[PET-MAD-S 1.6 (machine-learned potential)] PtSbAs (P2_13, cubic): polycrystalline P-wave velocity = 4.339 km s⁻¹, v_t (polycrystal) = 2.472 km s⁻¹, Debye temperature from elastic wave velocities = 298.3 K
[r²SCAN+D3(BJ)] CdZn3S2Te2 (Pm, monoclinic), neutral native Cd interstitial, relative to the pure elements, supercell of 32 atoms: ΔE_f = 2.5 eV
[DD-PBE0] pseudobrookite-type aluminum titanate: calculated largest gap near E_F = 5.629 eV, calculated HOMO-LUMO gap = 5.629 eV
[PBEsol] Mn4Al3, (001) film, ~10 Å thick ({100} of the parent cubic lattice): unit-cell edge length a = 2.813 angstrom, mean NN distance = 2.418 angstrom, vertical distance between the top and bottom atoms = 8.556 angstrom
[HSE06] Y2PdGa (P4/mmm, tetragonal), (110) facet, thickness t = 9.9 Å (remark: doubtful): electronic density of states near the Fermi level (within about 0.2 eV) = 0.482 states/eV per atom
[PBEsol] ScGeSe (P4/nmm, tetragonal), (100) facet, thickness t = 5.5 Å: γ_surf = 1.3 J m⁻²
[PBEsol] SnGeO4 (Pmmm, orthorhombic): E_f = -1.7 eV/atom
[PBEsol] scandium monosilicide (Pnma, orthorhombic), Si-site Ga, substituted fraction x = 1/16: electronic density of states near the Fermi level (within about 0.4 eV) = 0.529 states/eV per atom